With HSE06 ΔSCF on r²SCAN+rVV10 geometries, we obtain for a surface Zn atom (bonded to 3 O, and to F of the adsorbate; 0.1 Å above the adsorbate-free surface's top heavy atom; one of 2 alike) beside the adsorbed product of the step WF6 → WF5* + F* on unfunctionalized (101̄0) face of ZnO in the wurtzite structure (coverage 0.75 per nm²) (remark: its lab check passed, but had no case like this; the product may have lower forms) a Zn 2p3/2 chemical shift referenced to the substrate's own Zn 2p3/2 line of 0.85 eV.